DFT results

Crystal	Space group	Functional	E(VB) − E(VB−1) [eV]
RbAgYCl5	C2/c	r2SCAN+rVV10	0.08
LaPmO2Cl2	P4mm	r2SCAN	0.00
BaMgSi	Pnma	r2SCAN	0.00
LiCa2LaSe4	P2/m	r2SCAN+rVV10	0.01
pucherite (bismuth vanadate)	-	r2SCAN	0.00
lead selenide	Cm	r2SCAN+rVV10	0.23
TlMgF5	C2/c	r2SCAN	0.00
CaGeSe2	P21/m	r2SCAN+rVV10	0.31
Sr2CaAl2As4	C2/m	r2SCAN+rVV10	0.47
KCa2Br5	Immm	r2SCAN+rVV10	0.09
Pb2Cd(BO3)2	C2/m	r2SCAN	0.13
SrMg3SnN4	Cm	r2SCAN	0.07
orthorhombic inverse perovskite Ca3GeO	Pnma	r2SCAN	0.00
BaAu2SiSeS3	P1	r2SCAN+rVV10	1.08
LiAcOS	P4/nmm	r2SCAN	0.00
Rb2K3NaF6	C2/m	r2SCAN	0.00
Cu2GaBSe4	I-4	r2SCAN	0.06
C10H10Cl6N2O2U	P-1	r2SCAN+rVV10	0.14
Rb2SrCdF6	Fm-3m	r2SCAN	0.00
thallium cobaltinitrite	Fm-3	r2SCAN+U	0.90
alpha-arsenic telluride	-	r2SCAN+rVV10	0.19
C26H26BrN3O3	P1	r2SCAN+rVV10	0.21
CsNbS6	Cc	r2SCAN+rVV10	0.00
RaSnTeO6	P312	r2SCAN	0.00
Na2GaAlO4	I-4	r2SCAN	0.09
Ca2BN2F	Pnma	r2SCAN	0.17
NaCaPaS4	Imma	r2SCAN+rVV10	0.36
PbLa2I2	P-3m1	r2SCAN+rVV10	0.00
barium tellurate	P21/c	r2SCAN	0.00
K5AgO2Se	P4/mmm	r2SCAN+rVV10	0.00
CsNa(BH4)2	R-3m	r2SCAN	0.01
RbAlBP2O8(OH)	P21/c	r2SCAN	0.00